First-principles data

DD-PBE0 on HSE06 geometries gives a substitutional Mn impurity at the Si site in 4H-SiC (4H polytype, charge +1, spin 1, on the hexagonal site of Si, about C3v symmetry, nucleus: C with 4 Si at 1.88 to 1.90 Å, 4.73 Å from the atom with the most spin, mean of 3 alike) (remark: may be spin-contaminated) an isotropic ¹³C hyperfine coupling a of -0.18 MHz, an axial ¹³C hyperfine coupling b (A∥ = a + 2b) of -0.22 MHz and a net spin on the atom (in its Voronoi cell) of -0.007 electrons.